{"compound": "SnCSi6", "space_group": "R3m, no. 160", "system": "+1% biaxial strain in the (0001) plane", "method": "PW91", "calculated E_gap [eV]": 0.00}
{"compound": "NaAgSe", "space_group": "P4/nmm, no. 129", "system": "-1.5% biaxial strain in the (001) plane", "method": "HSE06", "calculated E_gap [eV]": 1.09}
{"compound": "TeSe11", "space_group": "C2, no. 5", "system": "+1.2% biaxial strain in the (001) plane", "method": "HSE06@PBE", "calculated E_gap [eV]": 0.98}
{"compound": "NbN", "space_group": "P63/mmc, no. 194", "system": "on the lattice of HfN", "experimental value": "unstrained NbN (phase not stated): band gap = 0 eV (a metal, no gap)", "method": "SCAN", "calculated E_gap [eV]": 0.00}
{"compound": "GaAl4PAs4", "space_group": "R3m, no. 160", "system": "-2% biaxial strain in the (0001) plane", "method": "HSEsol", "calculated E_gap [eV]": 1.69}
{"compound": "ZnIn2S4", "space_group": "I-4, no. 82", "experimental value": "ZnIn2S4 (layered): band gap = 2.96 eV (77 K, E perpendicular to c, reflectivity)", "method": "PBEsol", "calculated E_gap [eV]": 1.51}
{"compound": "Cs2Sn2BrCl5", "space_group": "I4/mmm, no. 139", "method": "r2SCAN", "calculated E_gap [eV]": 0.83}
{"compound": "LiAgF4", "space_group": "P21/c, no. 14", "method": "PBE+D3(BJ)", "calculated E_gap [eV]": 1.63}
{"compound": "Pb4S3Se", "space_group": "R-3m, no. 166", "method": "PBE0", "calculated E_gap [eV]": 1.51}
{"compound": "SrFCl", "space_group": "F-43m, no. 216", "method": "PBE", "calculated E_gap [eV]": 5.70}
{"compound": "La2Ag3Au3Al4", "space_group": "Amm2, no. 38", "method": "PBEsol", "calculated E_gap [eV]": 0.00}
{"compound": "Li4SrSe2I2", "space_group": "P4/mmm", "system": "+3% shear strain between [001] and [100]", "method": "HSE06@PBE", "calculated E_gap [eV]": 3.09}